Computed values

| formula | symmetry | case | theory | remark | (0/−) charge transition level above the VBM [eV] | (0/−) charge transition level below the CBM [eV] |
|---|---|---|---|---|---|---|
| GaAlSb2 | P-4m2 | Cd on Ga's site, an ordered alloy | r2SCAN+rVV10 with HSE06 band edges + a hydrogenic model with r2SCAN's band mass | spin-orbit coupling matters here, and is left out; this method missed its lab check | 0.02 | 1.07 |